Computed values

DFT (r2SCAN) predicts that Be-substituted AlSb (F-43m, 1.56% Be occupancy on the Al site, 2.7×10²⁰ cm⁻³) (non-SOC calculation, ordered array of charge-neutral dopants, undoped r2SCAN+rVV10 cell parameters) (remark: the same calculation in HSE06 missed its lab check) has a hole conductivity effective mass of 0.404 m₀ and an unscreened plasma energy ħω_p of 0.956 eV.